With r2SCAN meta-GGA, we obtain for CsBI4(210) (Pnma) a surface energy of 0.1 J m-2.

Calculations on the (01-15) surface of InF3 (R-3c) with r2SCAN meta-GGA (remark: may be polar) yield a surface energy of 1.0 J m-2.

Calculations on cubic Laves phase CaNi2(311) with r2SCAN meta-GGA yield a surface energy of 1.2 J m-2.

With r2SCAN meta-GGA, we obtain for YSiO2N(111) (Pnma) a surface energy of 1.2 J m-2.

With r2SCAN meta-GGA, we obtain for the (10-13) surface of ScNi3H (P63/mmc) (no spin) a surface energy of 2.0 J m-2.

With r2SCAN+rVV10, we obtain for CrSeBr(0001) (P-3m1) a surface energy of 0.1 J m-2.

Calculations on TiCrMnC(110) (P4/nmm) with DFT (PBEsol) yield a surface energy of 2.5 J m-2.

With r2SCAN meta-GGA, we obtain for Zr3RuO(010) (Cmcm) a surface energy of 1.4 J m-2.

With r2SCAN meta-GGA, we obtain for Na7CaTi8Te16(01-11) (P-3m1) a surface energy of 0.4 J m-2.

With r2SCAN meta-GGA, we obtain for the (010) surface of MnP-type IrSi (Pnma) a surface energy of 2.0 J m-2.

With r2SCAN meta-GGA, we obtain for Zr3Os3BeSi2(10-12) (P-62m) a surface energy of 2.8 J m-2.

Calculations on Na7VO6(010) (Pna2_1) with r2SCAN meta-GGA yield a surface energy of 0.4 J m-2.